adsorbate-free MgO(100), one impact of a neutral 50 eV Ar atom, incident along the normal, on a line that passes 1.09 Å from O at the top and 1.11 Å from Mg at the top, slab at 0 K by r²SCAN molecular dynamics (remark: one trajectory, not a mean) -> maximum depth d_max of Ar below the topmost host atom (negative above it) 1.10 angstrom, r_min(projectile–Mg) over the trajectory 1.52 angstrom, r_min(projectile–O) over the trajectory 1.60 angstrom
pristine Ru(0001), one impact of a neutral 25 eV Ar atom, normal incidence, impact line 1.49 Å from one top Ru atom and 1.54 Å from another top Ru atom, slab at 0 K by r²SCAN molecular dynamics (remark: one trajectory, not a mean) -> maximum depth d_max of Ar below the topmost host atom (negative above it) -0.38 angstrom, r_min(projectile–Ru) over the trajectory 1.73 angstrom, maximum recoil energy of any Ru target atom 4.52 eV
hydroxylated monoclinic HfO2(-111), with 2.3 terminal OH and 2.3 bridging OH per nm², after 3.1 exchanges per nm² of OH for Cl, one impact of a neutral 25 eV Ar atom, incident along the normal, on a line that passes 0.33 Å from Hf 1.4 Å below the top and 1.66 Å from O 0.9 Å below the top, slab at 0 K by r²SCAN molecular dynamics (remark: one trajectory, not a mean) -> maximum depth d_max of Ar below the topmost host atom (negative above it) -0.11 angstrom, r_min(projectile–Cl) over the trajectory 3.14 angstrom, r_min(projectile–H) over the trajectory 2.96 angstrom, r_min(projectile–Hf) over the trajectory 1.58 angstrom, r_min(projectile–O) over the trajectory 2.07 angstrom, maximum recoil energy of any O target atom 0.80 eV
bare α-quartz SiO2(0001), closed by siloxane bridges, one impact of a neutral 50 eV Ar atom, incident along the normal, on a line that passes 1.66 Å from O at the top and 1.59 Å from O 0.2 Å below the top, slab at 0 K by r²SCAN molecular dynamics (remark: one trajectory, not a mean) -> maximum depth d_max of Ar below the topmost host atom (negative above it) 4.46 angstrom, r_min(projectile–O) over the trajectory 1.64 angstrom, r_min(projectile–Si) over the trajectory 1.70 angstrom
H/Si(111) at 1 ML on top Si sites with 5.2 H atoms per nm² swapped for Cl, one impact of a neutral 50 eV Ar atom, normal incidence, impact parameter 1.16 Å to Cl (2.0 Å above the top) and 1.16 Å to Si (0.1 Å below the top), slab at 0 K by r²SCAN molecular dynamics (remark: the slab is thin for this impact; one trajectory, not a mean) -> maximum depth d_max of Ar below the topmost host atom (negative above it) -0.02 angstrom
bare TiN(100), one impact of a neutral 50 eV Ar atom, incident along the normal, aimed at a point 0.1 Å from the highest atom, which is N, on a line that passes 0.10 Å from N at the top and 0.10 Å from Ti 2.2 Å below the top, slab at 0 K by r²SCAN molecular dynamics (remark: one trajectory, not a mean) -> maximum depth d_max of Ar below the topmost host atom (negative above it) 0.08 angstrom, r_min(projectile–N) over the trajectory 1.28 angstrom, r_min(projectile–Ti) over the trajectory 2.06 angstrom, maximum recoil energy of any Ti target atom 16.21 eV, maximum recoil energy of any N target atom 10.73 eV
pristine W(110), one impact of a neutral 50 eV Ar atom, incidence angle 30° from the surface normal, impact parameters 1.73 and 0.96 Å to two top-layer W atoms, slab at 0 K by r²SCAN molecular dynamics (remark: one trajectory, not a mean) -> maximum depth d_max of Ar below the topmost host atom (negative above it) -0.61 angstrom, r_min(projectile–W) over the trajectory 1.44 angstrom, maximum recoil energy of any W target atom 14.54 eV